First-principles data

## YNi2Zn4 in I4/mmm
PBEsol results
volume: 14.2 Å³ per atom

## TaWMo<sub>3</sub>N<sub>5</sub> in P3m1, no. 156, Hf<sub>W</sub>, 1 in 4
r2SCAN results
density of states within about 0.4 eV of the Fermi level: 0.437 states/eV per atom